With CCSD(T)//ωB97X-D3(BJ), we obtain for the gas-phase reaction MoOF4 + cyclo[CH2SiH2CH2SiH2] → MoO(CH2SiH2CH2SiH2F)F3 (second reactant: a molecular model of a carbosilane ring of two Si; surface modeled: a low-k organosilicate) (remark: not checked against measurements) a molar reaction enthalpy ΔrH at T = 298 K of -126.9 kJ/mol.

With PBE0-D3(BJ), we obtain for the gas-phase reaction SiMe3(NHiPr) → SiMe3(NH2) + propene (remark: not checked against measurements) a ΔH(298 K) of reaction of 76.6 kJ/mol and a ΔS_rxn at 298 K and 1 bar of 177 J/(mol K).

With CCSD(T)//PBE0-D3(BJ), we obtain for the gas-phase reaction SnMe3(nPr) → SnHMe3 + propene (remark: not checked against measurements) a ΔH(298 K) of reaction of 97.4 kJ/mol.

With ωB97M-V//ωB97X-D3(BJ), we obtain for the gas-phase oxidative addition MoCp2 + SiH4 → MoH(SiH3)Cp2 (remark: this method missed its lab check on transition metals' reaction enthalpies) a molar reaction enthalpy ΔrH at T = 298 K of -132.5 kJ/mol, a Gibbs free energy of reaction at 100 °C and 1 bar of -67.5 kJ/mol, a Gibbs free energy of reaction at 200 °C and 1 bar of -50.7 kJ/mol, a Gibbs free energy of reaction at 300 °C and 1 bar of -34.2 kJ/mol and a Gibbs free energy of reaction at 400 °C and 1 bar of -17.9 kJ/mol.